{"compound": "(100) Al4Ni3Pt surface", "space_group": "Cmmm", "system": "14.6 Å thick film", "method": "PBEsol", "⟨d_NN⟩ [Å]": 2.472, "z_max − z_min of the slab's atomic positions [Å]": 14.25, "min. internuclear distance [Å]": 2.413}